[r²SCAN+rVV10] a-Si₃N₄ with 4.3 NH₂/nm² and 4.3 NH/nm², etch step (*N)3Si(NH2) + HCl(g) → (*N)2SiCl(NH2) + *NH (HCl breaking the Si-N back bond), at the Si that starts bonded to N at 1.72, N at 1.75, N at 1.77 and N at 1.77 Å, whose 1.77 Å bond breaks, 1.16 nm² cell (remark: its edge-sharing tetrahedra may be unusually reactive; one patch of a glass that a learned potential made; one site of one small amorphous model; the surface is metastable, as it has a lower form): highest occupied level of the slab (after the step, with any gaseous product gone, relative to vacuum) = -4.80 eV, lowest unoccupied level of the slab (after the step, with any gaseous product gone, relative to vacuum) = -0.90 eV, change in the cell's outward dipole (after the step, with any gaseous product gone, from the surface before the step) = -0.21 e Å
[r²SCAN-D4/SMD//B3LYP-D4 with no outer waters] [Ru(H₂O)₆]³⁺ + C₂H₃O₂⁻ ⇌ [Ru(C₂H₃O₂)(H₂O)₅]²⁺ + H₂O in water, ligand, in any protonation state: acetate (remark: the same calculation in ωB97M-V/SMD missed its lab check; the method's mean absolute error on like measurements is 8.8 log units): log10 of the binding constant at 25 °C = 18.5
[PBEsol + spin-orbit coupling + Landauer transport] Σ31 (7-32)[11-2] symmetric tilt grain boundary in bcc W (remark: the same calculation in r2SCAN missed its lab check): specific resistance = 1.58 fΩ m², mean electron reflection probability = 55.6 %, Landauer conductance per area = 0.3525 ×10¹⁵ S/m²
[rev-vdW-DF2] reaction 10/3 IrAl(s) + Ir(Me-amd)(CO)2(g) → 2/3 Al2O3(s) + 2 AlN(s) + 13/3 Ir(s) + 15/4 C(s) + 9/4 CH4(g), Me-amd: N,N'-dimethylacetamidinate (remark: this method missed its lab check, putting depositions too far uphill): electronic reaction energy = -9.59 eV, reaction free energy with each gas at 1 bar (200 °C) = -9.57 eV, reaction free energy with each gas at 1 bar (300 °C) = -9.53 eV, reaction free energy with each gas at 1 bar (400 °C) = -9.49 eV
[B3LYP-D4/C-PCM] first transition state in the aqueous cleavage of the Ti-N bond of Ti(OOH)(OH)2-NHTi(OH)3 (a cluster model of titanium nitride in peroxide) by H2O2 (keeping its O-O bond), 3 further explicit waters, etchant at 1 mol/L, a path on which the metal first binds the new group; at this point: Ti-O forms: Ti-N distance (bond to the leaving group) = 2.078 Å, magnitude of the imaginary frequency = 63 cm-1, Ti-O distance (forming bond) = 3.161 Å, angle between the forming bond and the bond to the leaving group = 68 degrees
[r²SCAN+rVV10] AsH3 adsorbed on bare Ru(0001), coverage 0.99 per nm², intact (remark: this method missed its lab check; at best metastable, as a reacted form is lower in r2SCAN+rVV10): adsorption energy (negative if bound) = -1.46 eV
[r²SCAN] substitutional F at the O site in a-InGaZnO with In:Ga:Zn = 4:1:1, Fermi level at the conduction band minimum, against ½F2 and ½O2 (remark: a learned potential made the glass; not checked against measurements; some sites trap no further electrons): standard deviation over sites of the formation energy (charge +1) = 0.26 eV
[HSE] Si dangling bond (backed by three O) with added H near the interface of nitrided SiO2 on Si(110), 6.1 Å into the amorphous SiO2 from interface 1 (remark: one site in one model; a lower structure may be missing; this method missed its lab check): binding energy (positive if bound) relative to interstitial H 5.3 Å into the amorphous SiO2 (Fermi level at the VBM of Si) = 2.18 eV, binding energy (positive if bound) relative to interstitial H 5.3 Å into the amorphous SiO2 (Fermi level at mid-gap of Si) = 3.11 eV, binding energy (positive if bound) relative to interstitial H 5.3 Å into the amorphous SiO2 (Fermi level at the CBM of Si) = 3.14 eV
[PBE0-D3(BJ)//ωB97X-D3(BJ)] unimolecular decomposition of SiFClBrI(g) to SiFClI(g) and Br(g) (remark: not checked against measurements): bond dissociation energy at 0 K = 3.83 eV
[B3LYP-D4/C-PCM] breaking of the Al-N bond in a cluster model of AlN, Al(OH)₂(H₂O)-NHAl(OH)₂(H₂O), on reaction with OH⁻ in the aqueous phase, 3 further explicit waters, etchant at 1 mol/L, hydrolysis (remark: this method missed its lab check; the metal has fewer neighbors than in many solids, so may react far more easily than its film; the metal may hold too few waters; ωB97M-V's barriers on metals are below measured ones; forms with a further bridge, which can be much lower, were left out): Gibbs energy rise at 25 °C (between the two points that set ωB97M-V's barrier) = 57.6 kJ/mol
[r²SCAN] N dopant at the O site of amorphous In-Ga-O with cation ratio In:Ga = 3:1, at an O site originally bonded to Ga at 1.95 Å, In at 2.14 Å, In at 2.26 Å, In at 2.45 Å (remark: a learned potential made the glass; not checked against measurements, and a related check on crystals missed; a single hole may be bound too weakly; one site in one model): effective correlation energy U = -0.02 eV
[scalar-relativistic CCSD(T)] isolated system of one neutral krypton atom and one neutral indium atom, lowest electronic state found, spin-unrestricted (remark: unlike r2SCAN's): net number of unpaired spins (0.6 Å apart) = 1, net number of unpaired spins (0.7 Å apart) = 1
[rev-vdW-DF2] Ti(C2H4)F3 adsorbed on Al-terminated γ-TiAl(110): net Bader charge on the adsorbate = -2.62 e, work function change on adsorption (one adsorbate per 1.37 nm²) = 0.08 eV, highest harmonic wavenumber of the adsorbate = 2983 cm-1
[r²SCAN] indium gallium oxide (amorphous, 2 In per 1 Ga), Ga atom (bonded to 5 O at 1.83 to 2.05 Å), defect-free, quenched sample 1 (remark: such values missed their lab check; a learned potential made the glass; the sign means little, as η is near 1): quadrupole coupling C_Q of ⁷¹Ga = 13.1 MHz, field-gradient asymmetry η = 0.90
[HSE] InGaZnO₄ in P2/m, no. 10, Pt on the Ga site, Ga and Zn ordered in rows, charge +2, spin 1/2, about C1 symmetry, nucleus: O with 1 Pt at 1.91 Å, 1 Ga at 1.93 Å and 1 Zn at 2.13 Å, 1.91 Å from the atom with the most spin: isotropic ¹⁷O hyperfine coupling a = -37.2 MHz, axial ¹⁷O hyperfine coupling b (A∥ = a + 2b) = -24.3 MHz, quadrupole coupling eQVzz/h of ¹⁷O = 9.93 MHz, field-gradient asymmetry η = 0.65, net spin on the atom (in its Voronoi cell) = 0.134 electrons, net s spin on the atom (in its PAW sphere) = 0.005 electrons
[scalar-relativistic Hartree-Fock] an isolated pair of neutral He and Pt atoms, lowest electronic state found, spin-unrestricted (remark: unlike r2SCAN's): net number of unpaired spins (1.6 Å apart) = 2
[RPBE ΔSCF on r²SCAN+rVV10 geometries] gaseous dimethylsilane (SiH2Me2), C atom (bonded to 3 H and Si; one of 2 alike), isolated molecule: core-level C 1s binding energy (from the vacuum level, calibrated to one measured line) = 290.13 eV, core-level C 1s binding-energy shift (relative to C bonded to 4 H in gaseous CH4) = -0.71 eV
[r²SCAN+rVV10] M-phase (P21/c) Hf₀.₅Zr₀.₅O₂ (111) film with 3 layers of metal ions and vacuum on both sides, Hf and Zr in alternate planes, with 4 × (O replaced by 2 F) on each face per 49 Å² cell (remark: not checked against measurements): mean bond length of F bound to 1 cation (at the surface) = 1.89 Å, mean Bader charge of F bound to 1 cation (at the surface) = -0.66 e, mean bond length of F bound to 2 cations (at the surface) = 2.15 Å, mean Bader charge of F bound to 2 cations (at the surface) = -0.74 e, mean bond length of F bound to 3 cations (at the surface) = 2.25 Å, mean Bader charge of F bound to 3 cations (at the surface) = -0.77 e
[LAK + defect scattering theory] PtSi in Pnma, no. 62, fluorine displaced off-center from the platinum lattice site (remark: not checked against measurements; the crystal distorts easily, so it may depend on the cell): residual resistivity in the dilute limit (averaged over directions) = 27.3 μΩ cm per at.%
[HSE06-D3//r²SCAN+rVV10] TiCl₄ on Ge(110) terminated by one H atom per surface Ge atom, coverage 0.74 per nm², intact (remark: not checked against measurements): adsorption energy (negative if bound) = -0.50 eV
[r²SCAN+rVV10] one Zr atom on defect-free freestanding single-layer 1H-MoS₂, where it lands (remark: this method missed its lab check): distance from the sheet's mid-plane = 2.72 Å
[ωB97M-V//ωB97X-D3(BJ)] gas-phase reaction e + CH₃OO → OCH₃ + O⁺ + 2e, parent molecule: methylperoxyl radical (remark: not checked against measurements; unsure, as CCSD(T) disagrees): thermochemical threshold energy at 0 K = 16.41 eV
[HSE] Mo on an inner site of N in free-standing monolayer MoSi2N4 (remark: such values missed their lab check): transition level above valence band (+1/0) = 0.22 eV, transition level below conduction band (+1/0) = 2.06 eV, transition level relative to the vacuum level (+1/0) = -5.57 eV, transition level above valence band (0/-1) = 1.92 eV, transition level below conduction band (0/-1) = 0.36 eV, transition level relative to the vacuum level (0/-1) = -3.87 eV
[r²SCAN+rVV10] M-phase (P21/c) HfO₂ (110) film with 16 layers of metal ions and vacuum on both sides, bare (remark: not checked against measurements): effective coordination number in cation layer 7 (counted from the surface, mean of both faces) = 6.8, effective coordination number in cation layer 8 (counted from the surface, mean of both faces) = 6.8
[r²SCAN+rVV10] polar orthorhombic (Pca21) HfO2 with V on 3.12% of the cation sites and N on 1.56% of the anion sites, stress-free, one quasi-random Hf31VO63N cell, single domain, axis 1 the long one and 3 along the polarization as counted from fluorite (remark: not checked against measurements): piezoelectric constant d33 = -2.3 pm/V, piezoelectric constant d31 = -5.2 pm/V, piezoelectric constant d32 = -2.3 pm/V, piezoelectric constant d15 = -5.0 pm/V, piezoelectric constant d24 = 6.0 pm/V, piezoelectric constant d33,f of a clamped film (along c) = -4.28 pm/V
[r²SCAN+rVV10] InF₃ (011̄2), reaction In(CH3)2* + F* + CH4(g) → In(CH3)3* + HF(g) at a top In atom (originally bonded to 6 F), 1.17 nm² cell (remark: not checked against measurements; a state may be metastable): reaction energy of the ligand's uptake = 2.34 eV
[r²SCAN ΔSCF] indium zinc oxide (amorphous, 5 In per 1 Zn), O atom (neighbours In at 2.06 Å (which has 5 O), In at 2.16 Å (5 O), In at 2.32 Å (6 O); 2.36 Å from the defect) at an O vacancy (charge +2; the missing O was bonded to 4 In; nearest metals In at 2.1 Å, In at 2.2 Å, In at 2.4 Å, In at 2.8 Å and In at 3.6 Å) (remark: not checked against measurements; a learned potential made the glass; without the cell's charged background, about 0.2 eV higher per unit of positive charge): core-level O 1s binding-energy shift (relative to its element's mean in the defect-free film) = -0.21 eV
[DLPNO-CCSD(T)/CBS//B3LYP-D4 plus ωB97M-V/SMD solvation] Ga-P bond breaking by H2O in the water-solvated Ga(OH)₂(H₂O)-PH₂ cluster model of GaP, no further explicit waters, etchant at 1 mol/L, hydrolysis (remark: this method missed its lab check; the metal has fewer neighbors than in many solids, so may react far more easily than its film; the metal may hold too few waters; ωB97M-V's barriers on metals are below measured ones): Gibbs energy barrier at 25 °C (largest rise from the reactants or any minimum reached first) = 92.4 kJ/mol, log10 of the Eyring rate per bond in s⁻¹ (25 °C, in pure water) = -3.4
[r²SCAN] CoSi₂ in Fm3̄m, no. 225, Ni on the Si site: relaxation volume (192-site supercell) = -0.3 Å³, distance from the defect atom to the nearest Co atom = 2.29 Å, Bader charge of the Ni defect atom = 0.02 e
[r²SCAN] amorphous In-Zn oxide (In:Zn = 1:5), 12 O atoms (those within 4 Å of the defect) at an O vacancy holding one H (charge -1; as H on metal; the missing O was bonded to 4 Zn; nearest metals Zn at 1.8 Å, Zn at 1.9 Å, Zn at 2.2 Å, Zn at 2.8 Å and Zn at 3.4 Å) (remark: not checked against measurements; a learned potential made the glass; it may ionize in a larger cell; metals trap two of the electrons, and in HSE06 such forms are almost never as stable as charge +1; without the cell's charged background, about 0.2 eV higher per unit of positive charge): mean initial-state O 1s binding-energy shift (relative to the same atoms without the defect) = -0.02 eV
[r²SCAN+rVV10] 180°-twisted ZrSe₂ bilayer with AbC AcB stacking, at -4% biaxial strain, sites lettered from the bottom, anions in capitals (remark: not checked against measurements): valence band maximum relative to the vacuum above (at Γ) = -5.476 eV, share of the valence band maximum on layer 1 from the bottom = 85 %, share of the valence band maximum on layer 2 from the bottom = 15 %, conduction band minimum relative to the vacuum above (at M) = -5.306 eV, share of the conduction band minimum on layer 1 from the bottom = 2 %, share of the conduction band minimum on layer 2 from the bottom = 98 %
[ωB97M-V//ωB97X-D3(BJ)] gaseous Zr(NH2)2(NMe2)⁻, singlet, anion of: diamido(dimethylamido)zirconium: electronic energy of the triplet relative to the singlet = 0.56 eV